TiF2Cl2 → TiF2Cl + Cl (gas phase)
functional: PBE0-D3(BJ)//ωB97X-D3(BJ)
remark: not checked against measurements
energy required to break the bond at T = 0 K: 3.91 eV

amorphous In-Ga-Zn oxide (In:Ga:Zn = 1:1:4), O atom (bonded to 1 In, 1 Ga and 2 Zn; 2.66 Å from the defect) at interstitial H (charge -1; as H on metal; nearest metals Zn at 1.7 Å, In at 2.0 Å, Zn at 2.4 Å, Zn at 3.1 Å and Ga at 3.3 Å)
functional: r2SCAN
remark: such values missed their lab check; a learned potential made the glass; usually not the lowest form at this charge
oxygen-17 quadrupolar coupling C_Q: -3.83 MHz
η (EFG): 0.15

the reaction Mo(CH3)F4* + H* → MoF4* + CH4* on Mo(110)
functional: harmonic transition-state theory on optB88-vdW//rev-vdW-DF2
remark: the same calculation in rev-vdW-DF2 missed its lab check on barriers; only an estimate, as no saddle converged
lg(kf/s⁻¹) at 200 °C, site-normalised, unit coverages: 1.0
lg(kf/s⁻¹) at 300 °C, site-normalised, unit coverages: 3.2
lg(kf/s⁻¹) at 400 °C, site-normalised, unit coverages: 4.8
common logarithm of the rate constant of the back reaction in s⁻¹ per site, at 300 °C and unit coverages: -0.8

α-quartz SiO2(10-10) with 7.6 vicinal silanols per nm², surface O atom (bonded to 2 Si; 2.6 Å below the surface's top heavy atom; one of 10 alike)
functional: r2SCAN+rVV10
minimum O–Si bond length: 1.61 angstrom
longest O-Si bond distance: 1.62 angstrom